DFT results

Si(100)-(2×1):H with one H per dimer atom, reaction Si-H* + MoOCl4 → Si-Cl* + MoHOCl3, lateral cell area: 1.18 nm² by r2SCAN+rVV10 → length of the new Si-Cl bond in the product 2.08 Å
silylated a-SiO₂ (OSiMe3: 2.1 nm⁻², OH: 2.1 nm⁻²), etch step (*O)3Si(OH) + HCl(g) → (*O)2SiCl(OH) + *OH (HCl breaking the Si-O back bond), Si site, reactant r(Si-O) = 1.61, 1.61, 1.62, 1.65 Å, rupture of the 1.65 Å bond, A_cell = 1.45 nm² by r2SCAN+rVV10 (remark: one patch of a glass that a learned potential made; one site of one small amorphous model; the reference surface relaxed to a lower form) → length of the new Si-Cl bond in the product 2.06 Å, length of the new O-H bond in the product 0.96 Å